- ScPtSn(110) slab in F-43m, 4.5-Å-thick slab: DFT (PBEsol) calculated band gap 0.00 eV
- Au3InSb2 in I4/mmm: SOGGA calculated band gap 0.00 eV
- CsHgInCl6(11-20) slab in P312, 6.8-Å-thick slab: HSE06 hybrid DFT calculated band gap 4.73 eV
- NaCuC2 in P4/mmm: DFT (PBEsol) calculated band gap 0.89 eV
- Y3BiTe2 in C2/m: r2SCAN+SOC calculated band gap 0.00 eV
- Hf2C in R-3m: WC calculated band gap 0.00 eV
- SnTaNbO6(010) slab in Cm, 5.8-Å-thick slab: HSE06 hybrid DFT calculated band gap 3.97 eV
- SnCdS2 in P-3m1: HSE06 hybrid DFT calculated band gap 0.71 eV
- Pb2CdSnTe4 in R3m: HSE06 hybrid DFT calculated band gap 0.53 eV
- In5P2As2Sb(010) slab in Cm, 4.3-Å-thick slab: HISS calculated band gap 2.45 eV
- Y2ZnAl in Fm-3m, (110) surface, 7.5 Å film: DFT (PBEsol) calculated band gap 0.00 eV
- Pt7SnSb2 in I4/mmm, (100) surface, 4.0 Å film: HSE06 hybrid DFT calculated band gap 0.00 eV
- CdBr2 in R-3m, sheet, 2-layer stack: HSE06+D3 calculated band gap 4.32 eV
- Y2O3, (001) film, about 13 Å thick, with Gd for the outermost Y: r2SCAN meta-GGA calculated band gap 2.54 eV
- ScFe4As2 in P42/mnm: HSE06 hybrid DFT calculated band gap 0.00 eV
- Mg6Ga5Al(001) slab in Immm, 12.8-Å-thick slab: r2SCAN+D3(BJ)+SOC calculated band gap 0.00 eV
- Nb5Co in P4/mmm: DFT-LDA calculated band gap 0.00 eV
- BaSrAg2Au2Sn2Se8 in P2: HSE06 hybrid DFT calculated band gap 1.23 eV
- ordered Sn2.5Si0.5N4 in R-3m: GW (G₀W₀@r2SCAN) calculated band gap 1.67 eV
- Mg2Y3Au2AgIn in Amm2, (110) surface, 7.7 Å film: r2SCAN+D3(BJ)-ATM+SOC calculated band gap 0.00 eV
- Sc2IrCo(110) slab in Fm-3m, 6.7-Å-thick slab: HSE06 hybrid DFT calculated band gap 0.00 eV
- ordered GaSe0.25S0.75 in C2/m, sheet, 2-layer stack: HSE06+D3 calculated band gap 2.90 eV
- TiV3(001) slab in Cmcm, 10.5-Å-thick slab: HSEsol calculated band gap 0.00 eV
- ZrPdAg(11-20) slab in P63/mmc, 4.7-Å-thick slab: HSE03 calculated band gap 0.00 eV
- SmBiO2Br2 in P4mm: HSE06 hybrid DFT (remark: doubtful) calculated band gap 2.45 eV
- Ca2NH in R-3m, (11-20) surface, 10.6 Å film: r2SCAN meta-GGA calculated band gap 1.56 eV
- LaAuAs(11-20) slab in P63/mmc, 4.4-Å-thick slab: vdW-DF calculated band gap 0.00 eV
- WNiSi, (001) film, ~10 Å thick, indexed on the ordered crystal's axes, outermost W replaced by Mo: HSE06 hybrid DFT calculated band gap 0.00 eV
- Ba2H2Br3Cl in Pm: r2SCAN meta-GGA calculated band gap 5.26 eV
- Ti5Ru6Al(001) slab in Immm, 19.3-Å-thick slab: r2SCAN meta-GGA calculated band gap 0.00 eV
- Hf2NbTe2 in I4/mmm, sheet, 1 layer: rev-vdW-DF2 calculated band gap 0.00 eV
- Sc6IrAs2 in P-62m, (10-10) surface, 12.6 Å film: r2SCAN+D3(BJ)-ATM+SOC calculated band gap 0.00 eV